{"formula": "LuScPBi", "sg": "#10", "case": "1 + 1 superlattice", "xc": "PET-OMat-S (machine-learned potential)", "formation energy per atom [eV per atom]": -1.07}